Simulation summary

crystal; space group; functional; result
ordered W₀.₅Mo₀.₅Se₂; Pm; r2SCAN+rVV10; "crystal density 7.97 g/cm^3; energy relative to competing phases 1 meV atom⁻¹; cohesion energy 4.89 eV atom⁻¹"
SmRh2Ge2; I4/mmm; r2SCAN; "crystal density 9.38 g/cm^3; energy relative to competing phases -69 meV atom⁻¹; total DOS at the Fermi energy 0.52 per eV per atom"
PbCd₂S₃; P3̄m1; r2SCAN+rVV10; "crystal density 6.67 g/cm^3; energy relative to competing phases 35 meV atom⁻¹; cohesion energy 3.21 eV atom⁻¹"
tetradymite-type Sb₂Te₂Se; R3̄m; r2SCAN+rVV10; "crystal density 6.15 g/cm^3; energy relative to competing phases -11 meV atom⁻¹; cohesion energy 2.84 eV atom⁻¹"
KNbTe₂; P6₃/mmc; r2SCAN+rVV10; "crystal density 5.77 g/cm^3; energy relative to competing phases 29 meV atom⁻¹; cohesion energy 3.97 eV atom⁻¹"
BaY2Te4; I-42d; r2SCAN+rVV10; "crystal density 5.49 g/cm^3; energy relative to competing phases 109 meV atom⁻¹; cohesion energy 4.73 eV atom⁻¹"
Y₂CdSe₄; Pnma; r2SCAN+rVV10; "crystal density 5.11 g/cm^3; energy relative to competing phases 23 meV atom⁻¹; cohesion energy 4.73 eV atom⁻¹"
YRh₄B₄; P4₂/nmc; r2SCAN; "crystal density 8.64 g/cm^3; energy relative to competing phases 19 meV atom⁻¹; cohesion energy 6.27 eV atom⁻¹; total DOS at the Fermi energy 0.47 per eV per atom"
Ac₅RuS₄; I4/m; r2SCAN; "crystal density 7.79 g/cm^3; energy relative to competing phases 25 meV atom⁻¹; cohesion energy 5.42 eV atom⁻¹; total DOS at the Fermi energy 0.98 per eV per atom"
PdW2N3; P-6m2; PBEsol; "crystal density 13.11 g/cm^3; energy relative to competing phases 61 meV atom⁻¹; total DOS at the Fermi energy 0.26 per eV per atom"
WMn₁₁P₂₃N; P1; r2SCAN; "crystal density 5.16 g/cm^3; cohesion energy 3.85 eV atom⁻¹; total DOS at the Fermi energy 0.186 per eV per atom"
YNiSn₃; Cmmm; r2SCAN; "crystal density 7.26 g/cm^3; energy relative to competing phases 14 meV atom⁻¹; cohesion energy 4.18 eV atom⁻¹; total DOS at the Fermi energy 0.28 per eV per atom"
Al₁₇Si₂P₁₇; R3m; r2SCAN; "crystal density 2.33 g/cm^3; cohesion energy 4.22 eV atom⁻¹"
FeCoB; Ima2; r2SCAN; "crystal density 7.85 g/cm^3; energy relative to competing phases 22 meV atom⁻¹; cohesion energy 5.43 eV atom⁻¹; total DOS at the Fermi energy 0.49 per eV per atom"
CaY₄Ge₄Te; Pmmn; r2SCAN; "crystal density 5.52 g/cm^3; energy relative to competing phases 64 meV atom⁻¹; cohesion energy 4.74 eV atom⁻¹; total DOS at the Fermi energy 0.39 per eV per atom"
Ti₃NbN₄; I4/mmm; r2SCAN; "crystal density 6.18 g/cm^3; energy relative to competing phases 55 meV atom⁻¹; cohesion energy 6.68 eV atom⁻¹; total DOS at the Fermi energy 0.44 per eV per atom"
Re2TcI9; P21/m; r2SCAN+rVV10; "crystal density 6.12 g/cm^3; energy relative to competing phases 26 meV atom⁻¹; cohesion energy 3.08 eV atom⁻¹"
NiNb₂O₆ (nickel niobate); P4₂/mnm; r2SCAN+U; "crystal density 5.55 g/cm^3; energy relative to competing phases 30 meV atom⁻¹"
Sc₄GeTe₃; Cmmm; r2SCAN; "crystal density 5.39 g/cm^3; energy relative to competing phases 15 meV atom⁻¹; cohesion energy 4.62 eV atom⁻¹; total DOS at the Fermi energy 0.49 per eV per atom"
Sr₁₄Sn₃As₁₂; R3; r2SCAN+rVV10; "crystal density 4.85 g/cm^3; energy relative to competing phases -23 meV atom⁻¹; cohesion energy 3.80 eV atom⁻¹"
CoCu₆Ga₈; Pm3̄m; r2SCAN; "crystal density 8.17 g/cm^3; energy relative to competing phases 130 meV atom⁻¹; cohesion energy 3.40 eV atom⁻¹; total DOS at the Fermi energy 0.28 per eV per atom"
NaBeB3O6; C2221; PBEsol; "crystal density 2.18 g/cm^3; energy relative to competing phases 86 meV atom⁻¹"
Zr₉C₆As₄; C2/m; r2SCAN; "crystal density 6.62 g/cm^3; energy relative to competing phases 92 meV atom⁻¹; cohesion energy 6.70 eV atom⁻¹; total DOS at the Fermi energy 0.27 per eV per atom"
ThPtPb; F4̄3m; r2SCAN+rVV10; "crystal density 13.20 g/cm^3; energy relative to competing phases -57 meV atom⁻¹; cohesion energy 6.19 eV atom⁻¹"